Computed values

compound & space group & system & theory & remark & result \\
\hline
YGaPbSi & P4/mmm & - & HISS+SOC & - & calculated bandgap energy 0.00 eV \\
MgZn5O6 & C222 & -0.8% biaxial strain in the (010) plane & r2SCAN & - & harmonic mean of the directional hole effective masses 0.684 m₀; strain energy 0.422 meV atom⁻¹; average in-plane stress (tensile positive) -0.754 GPa \\
F & Cmce & at 2 GPa & HSE06+D3 & - & calculated bandgap energy 6.38 eV \\
Co2Ni3Pt5Cu6 & P1 & P1 order with 47% unlike pairs & HSE06 & doubtful: it includes the strain energy of another functional's geometry & E_f -0.16 eV per atom \\
ScAl2CNO & R-3m & - & MACE-MPA-0 (machine-learned potential) & - & E_f -1.70 eV per atom \\
Ti2Ta3V3 & Immm & - & SevenNet-0 (machine-learned potential) & - & cell volume per atom 16.1 Å3/atom \\
TiCo2NiSi5 & P3m1 & - & PBEsol & - & bulk modulus B 179 GPa \\
CsTlZn2P2 & P-3m1 & - & r2SCAN & - & lowest ω_opt(Γ) (< 0 if imaginary) 33.90 cm^-1 \\
NbRuIrCu & Pmmm & +1.2% biaxial strain in the (001) plane & rMGGAC & - & density of electronic states g(E) within roughly 0.2 eV on either side of the Fermi level 0.885 states/eV per atom; average electron speed at the Fermi level 2.948 10⁵ m/s \\
SrMoO4 & I4/mcm & - & r2SCAN & doubtful & harmonic mean of the directional hole effective masses 1.692 m₀ \\
ScVCr2O6 & R3 & - & BLYP & not the ground state & net magnetization 0.80 μB per atom \\
WNbRu4Co2 & Pmm2 & - & PBEsol & - & density of electronic states g(E) within roughly 0.2 eV on either side of the Fermi level 0.930 states/eV per atom \\
Sr2Ni3Sb4 & P-4m2 & - & PBEsol & without LO-TO splitting & maximum zone-center phonon frequency (no LO-TO splitting) 257 cm^-1 \\
α-CO & P213 & at 1 GPa & DD-RSH-CAM & - & calculated bandgap energy 12.16 eV \\
Ga7AlSe8 & P3m1 & - & HSE06+D3(BJ) & - & E_f -0.69 eV per atom \\
Pb2MnO3 & P-3m1 & - & PBEsol & - & net magnetization 0.65 μB per atom \\